Calculated properties

Zn at the Σ13 symmetric tilt grain boundary of fcc Cu with boundary plane (320) and tilt axis [001] (one segregated atom for every 0.69 nm² of boundary) was studied in r2SCAN meta-GGA (remark: this method missed its lab check), where its ΔE_seg for the most stable segregation site, bulk Cu substitutional reference (negative = attractive) equals -0.18 eV.